Calculated properties

BaCaSrFeO6 (space group No. 82) by r2SCAN → calculated energy band gap 0.00 eV